DFT results

Crystal & Symmetry & Theory & V/N [Å3/atom] \\
\hline
AgCuHgSiSe$_4$ & I$\bar{4}$ & r²SCAN & 24.1 \\